DFT results

DFT-HSE06 predicts that a zinc-for-aluminum substitution (ZnAl) in BeAl2SiN4 in I-42m, no. 121 (sublattice concentration 1/16) has a calculated maximum gap around the Fermi energy of 3.963 eV, a calculated highest occupied to lowest unoccupied eigenvalue gap of 0.000 eV, a net spin magnetic moment per cell of 1 Bohr magnetons and a largest local magnetic moment (spin contribution) of 0.137 Bohr magnetons.